Calculated properties

ordered Cd0.5Hg0.5S0.625Te0.375 (#6) | DFT (r2SCAN) | length of lattice vector a 7.519 angstrom | lattice parameter b 4.350 angstrom | c lattice constant 14.48 angstrom
WMo2Al (#131), rhenium incorporated on the tungsten sublattice (ReW), 1/8 substitution | DFT (r2SCAN) | length of lattice vector a 4.929 angstrom | c lattice constant 4.992 angstrom | average bond length at the dopant site (14 nearest neighbors) 2.871 angstrom | change in average atomic volume -0.308 %
Ti3VC3 (#63), hafnium incorporated on the titanium sublattice (Hf_Ti) (site 2 of 2), 1/12 substitution | DFT (r2SCAN) | length of lattice vector a 8.266 angstrom | lattice parameter b 8.740 angstrom | c lattice constant 4.392 angstrom | average bond length at the dopant site (5 nearest neighbors) 2.240 angstrom | change in average atomic volume 1.740 %
Hf2Zr3TiN6 (#12) | DFT (r2SCAN) | length of lattice vector a 5.517 angstrom | lattice parameter b 9.566 angstrom | c lattice constant 5.553 angstrom